Simulation summary

Calculations on the aqueous conversion of [Fe(OH)(H2O)5]⁺ (octahedral, quintet) to [Fe(OH)(H2O)4]⁺ (trigonal bipyramidal, quintet) (balanced with H2O(l)) with r2SCAN-D4/SMD//B3LYP-D4 with no outer waters (remark: not checked against measurements) yield a ΔG⦵ at 25 °C of 2.6 kJ mol⁻¹.
With ωB97M-V/SMD//B3LYP-D4 with no outer waters, we obtain for the aqueous conversion of [Hg(C2O4)(H2O)3] (distorted square pyramidal, singlet, ligand bound by 2 carboxyl O) to [Hg(C2HO4)(OH)] (linear, singlet, ligand bound by 1 carboxyl O, protonated at carboxyl O) (balanced by liquid water; ligand, in any protonation state: oxalate) (remark: not checked against measurements) a ΔG⦵ at 25 °C of -2.5 kJ mol⁻¹.